Simulation summary

Na3IrO4 (space group Cmmm, #65) (T/K = 300) was studied in r2SCAN, where its median phonon mean free path for heat conduction equals 21 nm, its median vg of heat-carrying phonons equals 3.0 km s⁻¹ and its median heat-carrier lifetime equals 6.6 ps. Ca3ZnON2 (space group P4/mmm) was studied in r²SCAN + SOC (remark: The undoped crystal's own electrons and holes change the coefficient by 10 μV/K or more up to 10¹⁹ per cm³ at 900 K, and the second set's often at heavier doping and lower temperature too. Those values hang on the gap, and on giving electrons and holes the same relaxation time. r2SCAN usually makes a gap too narrow. HSE06 gives these bands a gap of 1.47 eV), where its Seebeck tensor component Saa at 600 K without doping equals 26 uV/K, its Seebeck tensor component Saa at 900 K without doping equals 10 uV/K, its intrinsic c-axis thermopower at 600 K equals -55 uV/K and its intrinsic c-axis thermopower at 900 K equals -76 uV/K.